First-principles data

r2SCAN+rVV10 predicts that AuZnLiBr<sub>4</sub> (space group Pc) has an average volume per atom of 28.4 Å³/atom.